First-principles data

HSE06 predicts that the point defect H_i^0 in ordered PbS0.125Se0.375Te0.5 in R-3m, No. 166 (32-atom cell, from the pure elements) (remark: doubtful: it includes the strain energy of another functional's geometry) has a formation energy of 1.25 eV.

r²SCAN+D3(BJ) gives the point defect Cd_Zn^0 (site 1 of 5) in ordered Cd0.375Zn0.625Se in Pmm2, No. 25 (32-atom cell, from the pure elements) (remark: doubtful: it includes the strain energy of another functional's geometry) a formation energy of 0.16 eV.

r2SCAN gives the point defect V_Zn^0 in Ca1 Si3 Zn4 in P4/mmm, No. 123 (32-atom cell, from the pure elements) a formation energy of 0.42 eV.

r2SCAN gives the point defect Sc_Zr^0 in Pd1 Sc2 Zr1 in P4/mmm, No. 123 (32-atom cell, from the pure elements) a formation energy of 0.10 eV.

SOGGA11 predicts that the point defect Hg_Ba^0 in Ba1 Bi1 Hg1 Rb1 in F-43m, No. 216 (32-atom cell, from the pure elements) has a formation energy of 2.67 eV.

r2SCAN predicts that a neutral F interstitial in Cs2MgCdP2 in P-4m2 (24-atom cell, from the pure elements) has a formation energy of -3.57 eV.

vdW-DF-C09 gives the point defect V_La^0 in Ag3 Cu2 La2 in C2/m, No. 12 (28-atom cell, from the pure elements) (remark: doubtful: it includes the strain energy of another functional's geometry) a formation energy of 3.36 eV.

PBEsol predicts that the point defect B_i^0 in Cu1 Ga4 Ir3 Sr2 in P-4m2, No. 115 (30-atom cell, from the pure elements) has a formation energy of 0.67 eV.

r²SCAN+SOC gives the point defect C_B^0 in B2 C1 S3 Zr6 in P-1, No. 2 (36-atom cell, from the pure elements) (remark: doubtful: it includes the strain energy of another functional's geometry) a formation energy of -0.62 eV.

HSE06 predicts that the point defect V_Sn^0 (next to 6 S) in a sheet of S6 Se2 Sn3 Ta1 (36-atom cell, from the pure elements) (remark: doubtful: it includes the strain energy of another functional's geometry) has a formation energy of 3.20 eV.

BLYP predicts that the point defect Sn_Ca^0 in Ca2 Ga4 Sn1 Zn3 in P-4m2, No. 115 (30-atom cell, from the pure elements) (remark: doubtful: it includes the strain energy of another functional's geometry) has a formation energy of 2.68 eV.

SG4 gives a neutral C vacancy (site 2 of 3) in Zr4NbC5 in R-3m (30-atom cell, from the pure elements) (remark: doubtful: it includes the strain energy of another functional's geometry) a formation energy of 0.80 eV.